DFT results

Au<sub>3</sub>Sn<sub>2</sub>Bi (P2<sub>1</sub>/m) by r2SCAN+SOC => density of electronic states g(E) within roughly 0.4 eV on either side of the Fermi level 0.406 states/eV per atom
HfPtNi<sub>4</sub> (F-43m), neutral Ni-site vacancy, 24-atom supercell, elemental reference states by PBEsol => formation energy E<sub>f</sub> 1.63 eV
Pt<sub>5</sub>Zn<sub>2</sub>Al(1 0 0) slab (Pbam), 13.5 Å thick layer by HISS => density of electronic states g(E) within roughly 0.2 eV on either side of the Fermi level 0.293 states/eV per atom
TaNb<sub>3</sub>O<sub>8</sub> (Immm) by PBEsol => Debye temperature (elastic) 556.7 K
Mg3Cd3S4Te2 (P3m1), Sb substituting for Te (next to 3 Cd and 1 Mg), 1 in 8 by PBEsol+D3(BJ) (remark: doubtful: it includes the strain energy of another functional's geometry) => substitutional energy 1.28 eV
Hf5N2 (P-1) by r2SCAN => cell parameter a 5.504 Å, length of lattice vector b 6.095 Å, c lattice constant 7.614 Å
TaNb<sub>4</sub>Mo<sub>5</sub>(1 1 0) slab (P4/mmm), 9.0 Å thick layer by r2SCAN+SOC (remark: doubtful: it includes the strain energy of another functional's geometry) => surface formation energy 2.75 J m-2
V<sub>7</sub>Ge (Pm-3), Sn substituting for Ge, 1 out of 4 by r2SCAN+SOC (remark: doubtful: it includes the strain energy of another functional's geometry) => substitutional energy 1.25 eV
TaW3 (Immm), (010) surface, 9.0 Å film by HISS => calculated bandgap 0.00 eV
Y<sub>4</sub>Ag<sub>4</sub>Se<sub>3</sub>STe<sub>4</sub> (Cm) by PBEsol => V/N 25.7 Å³ per atom
Ga<sub>4</sub>Al<sub>2</sub>PAs<sub>5</sub> (Pm), neutral As-site vacancy (site 5 of 5), 24-atom supercell, elemental reference states by r2SCAN => formation energy E<sub>f</sub> 4.25 eV
CrRuIr<sub>6</sub> (P4/mmm), Co substituting for Ir (site 1 of 2), 1 out of 24 by PBEsol => substitutional energy 0.36 eV
mitrofanovite Pt<sub>3</sub>Te<sub>4</sub> (R-3m), Se substituting for Te (site 2 of 2), 1 out of 16 by rev-vdW-DF2 (remark: doubtful: it includes the strain energy of another functional's geometry) => substitutional energy 0.05 eV
RuCu2Al3 (P4/mmm), (110) surface, 12.8 Å film by BEEF-vdW (remark: doubtful: it includes the strain energy of another functional's geometry) => surface formation energy 1.45 J m-2
Ag2Ga2S3Te (C2) by r2SCAN => cell parameter a 12.12 Å, length of lattice vector b 5.799 Å, c lattice constant 6.045 Å
Ti5Si4 (P41212), Ge substituting for Si (site 2 of 2), 1 in 16 by TM => density of electronic states g(E) within roughly 0.4 eV on either side of the Fermi level 0.626 states/eV per atom
Sr<sub>6</sub>PdNi (P-31c), Ag substituting for Pd, 1 out of 4 by vdW-DF3-opt2 (remark: doubtful: it includes the strain energy of another functional's geometry) => substitutional energy 0.92 eV
TiBrCl (Cm) by HSE06+D3 => excess enthalpy over a mechanical mixture of R3m TiCl<sub>2</sub> and R3m TiBr<sub>2</sub> 6.824 meV atom⁻¹
Ag<sub>6</sub>Al (R-3), neutral Ag-site vacancy, 28-atom supercell, Al-rich conditions by MACE-MPA-0 (machine-learned potential) => formation energy E<sub>f</sub> 0.70 eV
MgZnO2 (Pmc21), (010) surface, 5.6 Å film by r2SCAN => ionization potential (IP) 5.46 eV
Pt<sub>3</sub>Ag(11-20) slab (R-3m), 5.5 Å thick layer by PBEsol => surface formation energy 2.13 J m-2
Pd<sub>2</sub>AsTe, slab model of the (11-20) surface, ~8 Å thick by HSE06 => density of electronic states g(E) within roughly 0.2 eV on either side of the Fermi level 0.343 states/eV per atom
ZnFePO<sub>5</sub> (P-1), neutral native Fe interstitial, 32-atom supercell, elemental reference states by HSE06 (remark: doubtful: it includes the strain energy of another functional's geometry) => formation energy E<sub>f</sub> -0.48 eV
Ba2InPbP (P21/m), (010) surface, 9.5 Å film by HSE06 (remark: doubtful: this k-mesh is coarse for a metal) => ionization potential (IP) 3.34 eV
K<sub>2</sub>CdSiTe<sub>4</sub>(1 0 0) slab (I-42m), 4.2 Å thick layer by HSE06 => calculated bandgap 2.62 eV
IrAl<sub>6</sub>Si<sub>2</sub> (P-62m) by mBEEF => density of electronic states g(E) within roughly 0.2 eV on either side of the Fermi level 0.191 states/eV per atom
Cu2ZnSiS4 (Pmn21), Bi substituting for Si, 1 in 4 by r2SCAN+rVV10 => total magnetic moment per cell 1 Bohr magnetons, maximum site-projected spin moment 0.124 Bohr magnetons
Na2HOBr (P21/m), neutral Br vacancy, 30-atom cell, from the pure elements by SevenNet-l3i5 (machine-learned potential) => formation energy E<sub>f</sub> 2.69 eV
Sr4Sb2N (I4/mmm) by PBEsol => V/N 30.3 Å³ per atom
AgAlS<sub>2</sub> (P3m1), Te substituting for Al, Te doping level: 11.1% by HSE06 => calculated energy gap between occupied and unoccupied states 0.000 eV
IrCoCuSi (F-43m), Au substituting for Cu, 1 in 8 by rMS-RPBEl => density of electronic states g(E) within roughly 0.4 eV on either side of the Fermi level 0.583 states/eV per atom
Sn<sub>2</sub>Si<sub>5</sub>C (Pm), neutral C-site vacancy, cell size N<sub>atoms</sub> = 32 by HISS => density of electronic states g(E) within roughly 0.4 eV on either side of the Fermi level 0.129 states/eV per atom